DFT results

At the DFT-r2SCAN level, SrRuO3 (Cm) shows a shortest Ru–O bond length of 1.93 Å and a shortest Sr–O bond length of 2.55 Å. According to DFT-r2SCAN, Ca8Mg2Zn (C2/m) has a shortest Ca–Zn bond length of 3.02 Å and a shortest Ca–Mg bond length of 3.34 Å. At the r2SCAN+rVV10 level, Sn2ScNaCl8 (P2/m) shows a shortest Sc–Cl bond length of 2.46 Å, a shortest Sn–Cl bond length of 2.69 Å and a shortest Na–Cl bond length of 2.73 Å. According to r2SCAN+rVV10, SnGaIn2Se6 (C2/c) has a shortest Ga–Se bond length of 2.43 Å, a shortest In–Se bond length of 2.60 Å and a shortest Sn–Se bond length of 2.84 Å. According to DFT-r2SCAN, ScAg2LiF6 (P21/c) has a shortest Sc–F bond length of 2.02 Å, a shortest Li–F bond length of 2.03 Å and a shortest Ag–F bond length of 2.42 Å. At the r2SCAN+rVV10 level, K2TcBr2Cl4 (C2/m) shows a shortest Tc–Cl bond length of 2.36 Å, a shortest Tc–Br bond length of 2.52 Å and a shortest K–Cl bond length of 3.29 Å. According to DFT-r2SCAN, Ga4ZnAg4 (I4/mmm) has a shortest Ag–Zn bond length of 2.84 Å and a first-neighbor distance r(Ga–Ga) of 2.85 Å. At the r2SCAN+rVV10 level, BiSnY4Se2 (P2/m) shows a shortest Y–Se bond length of 2.95 Å, a shortest Y–Sn bond length of 3.01 Å and a shortest Y–Bi bond length of 3.06 Å. According to r2SCAN+U, NpCa2F8 (I4/mmm) has a shortest Np–F bond length of 2.27 Å and a shortest Ca–F bond length of 2.36 Å. At the DFT-r2SCAN level, CaPdAl6 (P4/mmm) shows a first-neighbor distance r(Al–Al) of 2.54 Å, a shortest Pd–Al bond length of 2.56 Å and a shortest Ca–Al bond length of 3.26 Å. At the DFT-r2SCAN level, Ca2GaSi (Amm2) shows a shortest Ga–Si bond length of 2.53 Å, a shortest Ca–Si bond length of 3.12 Å and a shortest Ca–Ga bond length of 3.13 Å. According to r2SCAN+U, PuPb2SrO6 (C2/m) has a shortest Pu–O bond length of 1.87 Å, a shortest Pb–O bond length of 2.36 Å and a shortest Sr–O bond length of 2.49 Å. According to DFT-r2SCAN, Rh2Sc5 (C2/c) has a shortest Sc–Rh bond length of 2.57 Å. At the r2SCAN+rVV10 level, C18H16O4S2 (P-1) shows a shortest C–H bond length of 1.08 Å, a shortest C–O bond length of 1.23 Å, a first-neighbor distance r(C–C) of 1.37 Å and a shortest C–S bond length of 1.71 Å. At the r2SCAN+rVV10 level, Mn2Tl2SbSe6 (C2/m) shows a shortest Mn–Se bond length of 2.58 Å, a shortest Sb–Se bond length of 2.78 Å and a shortest Tl–Se bond length of 3.15 Å. According to r2SCAN+U, PuHgTl2Cl6 (R3) has a shortest Pu–Cl bond length of 2.61 Å, a shortest Tl–Cl bond length of 3.19 Å and a shortest Tl–Hg bond length of 3.51 Å. According to DFT-r2SCAN, UTl6O12 (R-3) has a shortest U–O bond length of 2.08 Å and a shortest Tl–O bond length of 2.17 Å. At the DFT-r2SCAN level, NbTa (Pm-3m) shows a shortest Ta–Nb bond length of 2.86 Å. At the DFT-r2SCAN level, FeMoV6 (P4/mmm) shows a shortest V–Fe bond length of 2.56 Å, a first-neighbor distance r(V–V) of 2.56 Å and a shortest V–Mo bond length of 2.60 Å. According to DFT-r2SCAN, La2InGe2 (P4/mbm) has a first-neighbor distance r(Ge–Ge) of 2.52 Å, a shortest In–Ge bond length of 3.10 Å and a shortest La–Ge bond length of 3.15 Å. According to DFT-r2SCAN, Ag3TeSe (R32) has a shortest Ag–Se bond length of 2.72 Å and a shortest Ag–Te bond length of 2.91 Å. At the DFT-r2SCAN level, Zn3Cu4Ir (Immm) shows a shortest Cu–Zn bond length of 2.49 Å, a first-neighbor distance r(Cu–Cu) of 2.57 Å and a shortest Ir–Zn bond length of 2.58 Å. According to DFT-r2SCAN, ZnIrY (Pnma) has a shortest Ir–Zn bond length of 2.60 Å and a shortest Y–Ir bond length of 2.91 Å. At the r2SCAN+rVV10 level, SiPF (P3m1) shows a shortest Si–F bond length of 1.60 Å and a shortest Si–P bond length of 2.24 Å.